Computed values

HgTl5Te2 (I4/mcm, No. 140)
functional: r2SCAN meta-GGA
net magnetic moment: 0.00 μB/atom

TaV3 (Fm-3m, No. 225)
functional: DFT (PBEsol)
net magnetic moment: 0.00 μB/atom

Sb3AsTe6 (R3m, No. 160)
functional: r2SCAN+D4
net magnetic moment: 0.00 μB/atom

Ce11O20 (P-1)
functional: r2SCAN meta-GGA
remark: the magnetic order is undecided
net magnetic moment: 0.13 μB/atom

Ag2ZnGeTeS3 (Cm)
functional: r2SCAN meta-GGA
net magnetic moment: 0.00 μB/atom

Nb2PtTe6 (C2/m, No. 12)
functional: optB86b-vdW
net magnetic moment: 0.00 μB/atom

GeSe2 (Fdd2, No. 43)
functional: r2SCAN meta-GGA
net magnetic moment: 0.00 μB/atom

CuAlSnS4 (P4_122, No. 91)
functional: r2SCAN+rVV10
net magnetic moment: 0.00 μB/atom

Hf3TaC4 (R-3m, No. 166)
functional: r2SCAN meta-GGA
net magnetic moment: 0.00 μB/atom

Ni2GaS3 (Cc, No. 9)
functional: DFT (PBEsol)
net magnetic moment: 0.00 μB/atom

Sr2Au3Zn2 (Cmcm, No. 63)
functional: revTPSS
net magnetic moment: 0.00 μB/atom

Bi14MoO24 (P1)
functional: r2SCANh
net magnetic moment: 0.00 μB/atom

TiS2 (Pnma)
functional: r2SCAN meta-GGA
net magnetic moment: 0.00 μB/atom

Li2Ni3F8 (C2/m, No. 12)
functional: r2SCAN meta-GGA
remark: the magnetic order is undecided
net magnetic moment: 0.46 μB/atom

Sc4Ni3Ga (R-3m)
functional: r2SCAN meta-GGA
net magnetic moment: 0.00 μB/atom

ReNi (P4/mmm, No. 123)
functional: r2SCAN meta-GGA
remark: the magnetic order is undecided
net magnetic moment: 0.14 μB/atom